DFT results

| formula | symmetry | case | functional | remark | result |
|---|---|---|---|---|---|
| first activated complex formed as HF splits the gallium–arsenic bond of Ga(OH)2(H2O)-AsH2 (a cluster mimicking GaAs) in aqueous solution | - | 3 further explicit waters, etchant at 1 mol/L, a path on which the metal first binds the new group; at this point: Ga-F forms | B3LYP-D4/C-PCM | - | distance between the central Ga and the leaving As 2.419 Å; magnitude of the unstable-mode frequency 129 cm⁻¹; incipient Ga–F bond length 2.384 Å; bond angle between the attacking and departing groups 85 deg |
| (42-63) twin grain boundary in WC-structure TaN | - | - | DFT (r2SCAN) | not checked against measurements | bulk W_sep on the GB planes 6.90 J/m2 |
| Sc2Pt3Si2 | Pbam | r2SCAN-relaxed structure, c < a < b | r2SCAN+SOC + Boltzmann transport with a constant relaxation time | the same calculation in r2SCAN missed its lab check on Hall coefficients for a constant mean free path; the mean Hall coefficient's sign depends on the scattering that is assumed; so anisotropic that a polycrystal's value can lie far from the mean | ordinary RH (B ∥ a, B → 0, 295 K) 21.3 ×10⁻¹⁰ m³/C; initial slope dρ_H/dB of the ordinary Hall resistivity for B ∥ b at 295 K (negative if electron-like) -8.63 ×10⁻¹⁰ m³/C; ordinary part of the weak-field Hall coefficient at 295 K for H//c (RH < 0 if electron-like) -3.48 ×10⁻¹⁰ m³/C; ordinary ⟨RH⟩ (295 K, B → 0, orientation average) 3.05 ×10⁻¹⁰ m³/C |
| amorphous Si3N4 with 4.3 NH2 and 4.3 NH per nm² | - | reaction C2H5S2* + H* → ethanedithiol at a full inhibitor layer of 1,2-ethanedithiol (bound by ethanedithiol + NH2* → C2H5S2* + NH3; 3.4 per nm²), 1.16 nm² cell | r2SCAN+rVV10 | this method missed its lab check on layers' densities and losses; its edge-sharing tetrahedra may be unusually reactive; one patch of a glass that a learned potential made; the reference surface relaxed to a lower form; the slab has a lower form | ΔE_rxn to the separated products 3.52 eV |
| bare Co(0001) slab | - | C atom (in C7H10Pt; bonded to 3 C and Pt) of reacted Pt(MeCp)Me3 (split into C7H10Pt (on Co) and 2 × CH3 (on Co)), surface coverage 1.19 nm⁻² | RPBE ΔSCF on r2SCAN+rVV10 geometries | its lab check passed, but had no case like this; other products may be lower | EB(C 1s) (EF = 0, calibrated to one experimental line) 284.26 eV |
| intermediate in the gas-phase ligand-exchange reaction Ni(CH2CHCH2)2 + Al(CH3)3 → Ni(CH2CHCH2)(CH3) + Al(CH2CHCH2)(CH3)2 | - | spin multiplicity 1, containing both the breaking and the forming bonds | PW6B95-D3(BJ)//ωB97X-D3(BJ) | not checked against measurements | ΔH_298 with respect to the isolated reactants -32.1 kJ mol⁻¹ |
| clean (010) face of orthorhombic NiSi (Pnma, shortest axis b) | - | Si atom (bonded to 3 H, and to 2 Ni of the surface; one of 2 alike) of intact adsorbed Si2H6, surface coverage 0.89 nm⁻² | r2SCAN ΔSCF on r2SCAN+rVV10 geometries | its lab check passed, but had no case like this; the thin slab distorts; the surface is metastable, as it has a lower form; at best metastable, as a reacted form is lower | EB(Si 2p3/2) (EF = 0, calibrated to one experimental line) 99.86 eV; Si 2p3/2 core-level shift with respect to the substrate line 0.29 eV; Si 2p3/2 XPS shift due to initial-state effects, measured from the substrate's own peak -0.36 eV; relaxation contribution to the Si 2p3/2 chemical shift with respect to the substrate peak 0.65 eV |
| TiSi2 | Cmcm | H_i defect | DFT-PBEsol | not checked against measurements | defect formation energy relative to the lowest-energy H site at the Ti-rich limit where a native defect becomes spontaneous 0.86 eV; defect formation energy relative to the lowest-energy H site at the Si-rich limit where a native defect becomes spontaneous 0.37 eV; ΔEf relative to the most stable H site (midpoint chemical potentials) 0.23 eV |
| conversion of adsorbed CH3C(O)N and adsorbed oxygen into adsorbed CH2C(O)N and adsorbed OH on Cu(111) | - | - | harmonic transition-state theory on optB88-vdW//rev-vdW-DF2 | the same calculation in rev-vdW-DF2 missed its lab check on barriers | log10 k_fwd (s⁻¹ per site, unit coverages) at 200 °C 1.3; log10 k_fwd (s⁻¹ per site, unit coverages) at 300 °C 3.1; log10 k_fwd (s⁻¹ per site, unit coverages) at 400 °C 4.5; log10 of the reverse rate coefficient in s⁻¹ per surface site at 300 °C, for unit coverages of the reacting species 10.4 |
| cubic BAs | F-43m | interstitial F, charge +1 | DFT (r2SCAN) | rough, as an atom is too loosely held to be harmonic; its structure depends on the supercell's size | F self-force constant along the softest principal axis 1.2 eV/Å²; on-site force constant of F along the intermediate principal axis 6.0 eV/Å²; on-site force constant of F along the stiffest direction 30.4 eV/Å² |
| unsupported (001) nanosheet comprising 6 cationic layers of orthorhombic Pca21-HfO2 | - | polar along c, 1×2 in-plane supercell, 2 ion pairs adsorbed (OH⁻ on the positive side, H⁺ on the negative side), 1 substitutional calcium on hafnium sites and 1 oxygen vacancy per 52 Å² supercell, dopants in the cation plane nearest the negative polar surface | PBEsol on r2SCAN+rVV10 geometries | not checked against measurements; sensitive to the arrangement of H | change in vacuum-level discontinuity on dopant incorporation (surface with positive polarization charge minus surface with negative polarization charge) 0.05 eV |
| reaction SiF* → F* + Si* on Ru/Si-terminated CsCl-type RuSi(110) | - | - | RPBE//rev-vdW-DF2 | not checked against measurements | reaction energy for separately adsorbed reactants and products 0.97 eV |
| a free-standing (001) film of 12 cation layers cut from polar orthorhombic (Pca21) HfO2 | - | polar axis c, with 2 H2O taken up on each face and 1 × (H⁺ taken off on the positive face and H⁺ added on the negative face) per 26 Å² cell | r2SCAN on r2SCAN+rVV10 geometries | not checked against measurements | surface energy σ (mean of both faces, relative to the crystal and free H2O at 0 K) -0.22 J/m2; energy with respect to the bulk monoclinic (P21/c) phase and isolated H2O at 0 K 32.2 meV per cation; bulk energy of the parent phase with respect to monoclinic P21/c bulk 61.7 meV per cation |
| anatase (TiO2) | - | Rh_Ti defect | r2SCAN with HSE06 band edges | the carriers may be the host's own; a charge may not be stable | maximum stable charge state 3 e |
| 180° domain wall of (100) orientation in ZrO2 in its polar orthorhombic Pca2_1 structure | - | wall preserving the tetragonal pattern and polar-layer alignment, Δa/a = 0% and Δb/b = +3% at right angles to the polar axis | r2SCAN+rVV10 | not checked against measurements | computed E_gap (of a single domain, on the supercell's k-mesh) 4.31 eV; computed E_gap (with the walls, on the supercell's k-mesh) 4.25 eV; E_VBM − E_VBM(single domain) 0.00 eV; change in conduction band minimum from the single-domain value -0.06 eV |
| antiperovskite La3PbC | - | r2SCAN-optimized geometry | r2SCAN+SOC + Boltzmann transport with a constant mean free path | the same calculation in r2SCAN missed its lab check | Hall carrier concentration nH at 295 K (from the magnitude of the mean RH) 0.861 ×10²² cm⁻³; μH/λ at 295 K (mean free path λ in nm) 2.81 cm2/V·s |
| the gas-phase reaction Cu(hfac)2(thf) → Cu(hfac)2 + THF | - | hfac: hexafluoroacetylacetonato, thf: tetrahydrofuran | ωB97M-V//PBE0-D3(BJ) | this method missed its lab check | enthalpy of bond dissociation at 298 K 65.5 kJ mol⁻¹; ΔG (298 K, 1 bar) 16 kJ mol⁻¹; ΔG (500 K, 1 bar) -21 kJ mol⁻¹; ΔG (700 K, 1 bar) -58 kJ mol⁻¹ |
| surface reaction Co(PF3)4_ads → Co(PF3)3_ads + PF3_ads at the Co/Si-terminated (100) surface of CoSi | - | - | r2SCAN+rVV10//rev-vdW-DF2 | this method puts whole depositions too far uphill; the slab's lower magnetic state isn't used | reaction energy for separately adsorbed reactants and products -2.76 eV |
| Ta2O5 in non-crystalline form | - | one H2O molecule, at the migration bottleneck of one glass model, inside a ring with 7 Ta and 7 O members, centred 1.98 Å from the nearest atom before gas insertion, tightest contact 1.80 Å from guest H to host O | transition-state theory on r2SCAN+rVV10 | not checked against measurements; a learned potential made the glass; bonds of the glass change; for the intact gas, which may also react with the glass; one of the path's saddles is unconfirmed, so the barrier may be too low; a lower path may be missing; uncertain by an order of magnitude or more; a real film may be far more permeable | log₁₀[P/(mol m⁻¹ s⁻¹ Pa⁻¹)] (that cell, dilute gas, 200 °C) -26.4; log₁₀[P/(mol m⁻¹ s⁻¹ Pa⁻¹)] (that cell, dilute gas, 400 °C) -23.1 |
| conversion of adsorbed CH3NC(CH3)O and adsorbed oxygen into adsorbed CH3NC(CH2)O and adsorbed OH on Ru(10-11) | - | - | rev-vdW-DF2 | the barrier may be too low, as DFT didn't follow the whole path | TS C···H distance (bond cleavage) 1.53 Å; H–O distance in the transition state, forming bond 1.14 Å; ν‡ (magnitude of the imaginary frequency, fixed slab) 791 cm⁻¹; net QTAIM charge on the adsorbate in the transition state -1.36 e; ZPE(TS) − ZPE(reactant state) -0.12 eV |
| fluorine substituting for oxygen in amorphous indium gallium zinc oxide (In:Ga:Zn = 3:2:1) | - | O site with d(O–Zn) = 2.01 Å and d(O–In) = 2.04, 2.10 Å in the defect-free cell, εF at CBM, μ = ½E(F2) and ½E(O2) | DD-PBE0 | a learned potential made the glass; not checked against measurements; one site in one model | energy of formation for charge state +1 -1.20 eV; energy of formation for charge state -1 -0.49 eV |
| gas-phase reaction Al(N(CH3)2)F2 → Al(N(CH3)2)F + F | - | - | ωB97M-V//PBE0-D3(BJ) | not checked against measurements | reaction enthalpy at 298 K 660.9 kJ mol⁻¹ |
| zero-bias MIM junction of FE Hf0.5Zr0.5O2(111) (Pca2_1) with Ru(0001) on both sides | - | 6 cation planes thick, ordered alloy, hcp Ru strained to fit the film, abrupt single-domain model, polarization counted from cubic fluorite, with Ta in place of all the outermost cations and 1/2 O added for each outermost cation at its top interface | TASK on r2SCAN+rVV10 geometries | not checked against measurements | change in mean electron barrier of both interfaces on polarization reversal (Pup − P_down) -0.17 eV |
| Ru2Al3 | I4/mmm | off-center C on the Al site, 4e sublattice of Al | DFT (r2SCAN) | not checked against measurements | defect formation energy relative to the lowest-energy C site at the Ru-rich limit where a native defect becomes spontaneous 0.00 eV; defect formation energy relative to the lowest-energy C site at the Al-rich limit where a native defect becomes spontaneous 0.82 eV; ΔEf relative to the most stable C site (midpoint chemical potentials) 0.11 eV |